[r²SCAN] Al4SnO8 in C2/m, #12, neutral vacancy on the Al sublattice (V_Al) (4-fold site), cell size N_atoms = 26: M_tot per cell = 3 Bohr magnetons, maximum spin magnetic moment on a single atom = 0.568 Bohr magnetons
[PBEsol] defect chalcopyrite CdGa2Te4, neutral vacancy on the Cd sublattice (V_Cd), cell size N_atoms = 35 (remark: doubtful): M_tot per cell = 0.226 Bohr magnetons, maximum spin magnetic moment on a single atom = 0.044 Bohr magnetons
[r²SCAN] Ga4P2AsSb in R3m, #160, neutral vacancy on the Ga sublattice (V_Ga) (next to 3 P and 1 Sb), cell size N_atoms = 32 (remark: doubtful: the moment doesn't fit the electron count, so bands are partly filled on this k-mesh): M_tot per cell = 0.704 Bohr magnetons, maximum spin magnetic moment on a single atom = 0.085 Bohr magnetons
[LDA] Ni, neutral Ni self-interstitial (Ni_i), cell size N_atoms = 27 (remark: doubtful): M_tot per cell = 15.8 Bohr magnetons
[rVV10] rhombohedral CrCl3, Co substitutional on Cr (Co_Cr), 1 of 8 replaced: M_tot per cell = 3 Bohr magnetons, maximum spin magnetic moment on a single atom = 2.581 Bohr magnetons
[RPBE] ZrVF6 in I4/mmm, #139, neutral F self-interstitial (F_i), cell size N_atoms = 32 (remark: doubtful): M_tot per cell = 0.426 Bohr magnetons, maximum spin magnetic moment on a single atom = 2.541 Bohr magnetons
[LDA] Cu2GaInO4 in P-3m1, #164, neutral vacancy on the Ga sublattice (V_Ga), cell size N_atoms = 32: M_tot per cell = 3 Bohr magnetons, maximum spin magnetic moment on a single atom = 0.269 Bohr magnetons
[PBEsol] NiAs2O4 in P4_2/mbc, #135, Sn substitutional on As (Sn_As), 1 of 8 replaced: M_tot per cell = 7.095 Bohr magnetons, maximum spin magnetic moment on a single atom = 1.522 Bohr magnetons
[HSEsol] TiSiC2 in R3m, P substituting for C (next to 1 Si and 3 Ti), 1 in 14 (remark: doubtful): M_tot per cell = 0.497 Bohr magnetons, maximum spin magnetic moment on a single atom = 0.068 Bohr magnetons
[PBEsol] Al2B3N5 in C2, #5, neutral vacancy on the B sublattice (V_B) (site 2 of 2), cell size N_atoms = 30: M_tot per cell = 3 Bohr magnetons, maximum spin magnetic moment on a single atom = 0.232 Bohr magnetons
[PBE+D3(BJ)] InGaAl2O6 in R3, #146, Zn substitutional on Al (Zn_Al) (site 2 of 2), 1 of 8 replaced: M_tot per cell = 1 Bohr magnetons, maximum spin magnetic moment on a single atom = 0.147 Bohr magnetons
[PBEsol] cubic Y2O3 in Ia-3, #206, Ti substitutional on Y (Ti_Y) (site 2 of 2), 1 of 16 replaced: M_tot per cell = 1 Bohr magnetons, maximum spin magnetic moment on a single atom = 0.843 Bohr magnetons
[PBEsol] GeSi5N8 in Pm, #6, neutral H interstitial (H_i), cell size N_atoms = 28: M_tot per cell = 0.998 Bohr magnetons, maximum spin magnetic moment on a single atom = 0.244 Bohr magnetons
[PBE] LaSc3N4 in Cmmm, #65, neutral vacancy on the N sublattice (V_N) (next to 2 La and 4 Sc), cell size N_atoms = 32: M_tot per cell = 1.035 Bohr magnetons, maximum spin magnetic moment on a single atom = 0.036 Bohr magnetons
[r²SCAN+D3(BJ)-ATM] PaCl5 in C2/c, #15, Hf substitutional on Pa (Hf_Pa), x_Hf = 16.7%: M_tot per cell = 1 Bohr magnetons, maximum spin magnetic moment on a single atom = 0.422 Bohr magnetons
[revPBE] zincblende AlP, neutral Al-on-P antisite defect (Al_P), cell size N_atoms = 54: M_tot per cell = 1.998 Bohr magnetons, maximum spin magnetic moment on a single atom = 0.177 Bohr magnetons
[PBE] Rb4Pd3Ni3S8 in C2, #5, Ga substitutional on Ni (Ga_Ni) (site 3 of 3), 1 of 6 replaced (remark: doubtful): M_tot per cell = 0.038 Bohr magnetons, maximum spin magnetic moment on a single atom = 0.151 Bohr magnetons
[HSE06] Ba3SrNb2O9 in P-3m1, #164, K substitutional on Ba (K_Ba) (12-fold site), 1 of 6 replaced (remark: doubtful): M_tot per cell = 1 Bohr magnetons, maximum spin magnetic moment on a single atom = 0.196 Bohr magnetons
[PBEsol] Sn4S7Te in R3m, #160, In substitutional on Sn (In_Sn) (next to 6 S), 1 of 8 replaced (remark: doubtful): M_tot per cell = 0.002 Bohr magnetons, maximum spin magnetic moment on a single atom = 0.000 Bohr magnetons
[r²SCAN+D3(BJ)] HfSeS in P-3m1, #164, Br substitutional on Se (Br_Se) (site 1 of 2), 1 of 16 replaced (remark: doubtful): M_tot per cell = 0.294 Bohr magnetons, maximum spin magnetic moment on a single atom = 0.037 Bohr magnetons
[PBEsol] Na4BrCl3 in Pm-3m, #221, Te substitutional on Cl (Te_Cl), 1 of 12 replaced: M_tot per cell = 1 Bohr magnetons, maximum spin magnetic moment on a single atom = 0.332 Bohr magnetons
[r²SCAN] Ba2CoO4 in Pnma, #62, neutral vacancy on the O sublattice (V_O) (3-fold site), cell size N_atoms = 28 (remark: not the ground state): M_tot per cell = 18 Bohr magnetons, maximum spin magnetic moment on a single atom = 2.852 Bohr magnetons
[PBEsol] WSiO4 in I-4m2, #119, Al substitutional on W (Al_W), 1 of 4 replaced: M_tot per cell = 1 Bohr magnetons, maximum spin magnetic moment on a single atom = 0.634 Bohr magnetons
[PBEsol] ScInO3 in R-3, #148, neutral vacancy on the Sc sublattice (V_Sc), cell size N_atoms = 40: M_tot per cell = 3 Bohr magnetons, maximum spin magnetic moment on a single atom = 0.409 Bohr magnetons